Simulation summary

Mn₂Nb Laves phase, without spin polarization | r2SCAN | ρ: 8.69 g/cc | E_coh per atom: 4.15 eV atom⁻¹ | Fermi-level density of states: 1.52 per eV per atom
SSeTa (space group No. 186) | r2SCAN+rVV10 | ρ: 7.76 g/cc | decomposition energy ΔEd (compound minus competing phases): -3 meV per atom
KBaCu2Te4 (space group I4mm) | r2SCAN | ρ: 5.72 g/cc | decomposition energy ΔEd (compound minus competing phases): 36 meV per atom | E_coh per atom: 3.28 eV atom⁻¹ | Fermi-level density of states: 0.25 per eV per atom
MnNa₂S₂ (space group No. 72) | r2SCAN | ρ: 2.59 g/cc | E_coh per atom: 3.53 eV atom⁻¹
Co2FeAl (space group F-43m) | r2SCAN | ρ: 7.35 g/cc | decomposition energy ΔEd (compound minus competing phases): 12 meV per atom | E_coh per atom: 4.81 eV atom⁻¹ | Fermi-level density of states: 0.20 per eV per atom
AlC₆ReW₄ (space group No. 166), without spin polarization | r2SCAN | ρ: 13.94 g/cc | E_coh per atom: 7.42 eV atom⁻¹ | Fermi-level density of states: 0.317 per eV per atom
MnO₄Ti₂ (space group No. 88) | r2SCAN+U | ρ: 4.38 g/cc | decomposition energy ΔEd (compound minus competing phases): -2 meV per atom [experimental value: MnO4Ti2 (spinel, Fd-3m): density = 4.48 g/cm³ (X-ray density)]
CdPt (space group No. 123) | r2SCAN | ρ: 15.01 g/cc | E_coh per atom: 3.78 eV atom⁻¹ | Fermi-level density of states: 0.26 per eV per atom
AlPdSc (space group No. 189) | r2SCAN | ρ: 5.63 g/cc | decomposition energy ΔEd (compound minus competing phases): 18 meV per atom | E_coh per atom: 4.78 eV atom⁻¹ | Fermi-level density of states: 0.75 per eV per atom
huntite-type gadolinium iron borate | r2SCAN+U | ρ: 4.62 g/cc | decomposition energy ΔEd (compound minus competing phases): 10 meV per atom
B2 CoTi (space group No. 221) | r2SCAN | ρ: 6.65 g/cc | decomposition energy ΔEd (compound minus competing phases): -90 meV per atom | E_coh per atom: 5.11 eV atom⁻¹ | Fermi-level density of states: 0.58 per eV per atom
Bi2Ni6O11 (space group P-1) | r2SCAN+U | ρ: 7.13 g/cc
magnesium oxalate (MgC₂O₄) (space group No. 14) | r2SCAN | ρ: 2.64 g/cc | decomposition energy ΔEd (compound minus competing phases): 95 meV per atom | E_coh per atom: 5.82 eV atom⁻¹
CFe₃Pd (space group No. 221) | r2SCAN | ρ: 8.21 g/cc | decomposition energy ΔEd (compound minus competing phases): 144 meV per atom | E_coh per atom: 5.05 eV atom⁻¹ | Fermi-level density of states: 0.59 per eV per atom
manganese monobromide (MnBr) (space group No. 12) | r2SCAN+U+rVV10 | ρ: 4.38 g/cc
MnFeO2(OH)2 (space group P21) | r2SCAN+U | ρ: 4.37 g/cc | decomposition energy ΔEd (compound minus competing phases): 13 meV per atom
sodium bichromate (Na₂Cr₂O₇) (space group No. 5) | PBE | ρ: 1.64 g/cc | decomposition energy ΔEd (compound minus competing phases): 24 meV per atom | E_coh per atom: 4.81 eV atom⁻¹ [experimental value: Na2Cr2O7 (P-1): density = 2.52 g/cm³ (286 K), cohesive energy = 4730.6 kJ/mol (298 K)]
Bi₄Rh₃Th₃ (space group No. 220) | PBE | ρ: 12.13 g/cc | decomposition energy ΔEd (compound minus competing phases): 42 meV per atom | E_coh per atom: 5.34 eV atom⁻¹ | Fermi-level density of states: 1.02 per eV per atom
F₆MgSn₂ (space group No. 43) | r2SCAN | ρ: 3.29 g/cc | E_coh per atom: 4.33 eV atom⁻¹
potassium dititanate (K₂Ti₂O₅) (space group No. 12) | r2SCAN+U | ρ: 3.00 g/cc | decomposition energy ΔEd (compound minus competing phases): 5 meV per atom
BiClO₂Pb (space group No. 123) | r2SCAN+rVV10 | ρ: 8.40 g/cc | decomposition energy ΔEd (compound minus competing phases): 14 meV per atom | E_coh per atom: 4.01 eV atom⁻¹ [experimental value: BiClO2Pb (perite, Cmcm): density = 8.16 g/cm³]
Cu₃KTe₂ (space group No. 12) | r2SCAN+rVV10 | ρ: 5.90 g/cc | decomposition energy ΔEd (compound minus competing phases): 25 meV per atom | E_coh per atom: 3.44 eV atom⁻¹
As₂Ge₂Te (space group No. 36) | r2SCAN+rVV10 | ρ: 5.39 g/cc | decomposition energy ΔEd (compound minus competing phases): 70 meV per atom | E_coh per atom: 3.34 eV atom⁻¹
lithium fluoroborate (LiBF₄) (space group No. 88) | r2SCAN | ρ: 2.42 g/cc | decomposition energy ΔEd (compound minus competing phases): 33 meV per atom | E_coh per atom: 5.02 eV atom⁻¹ [experimental value: LiBF4 (P3121): density = 1.967 g/cm³]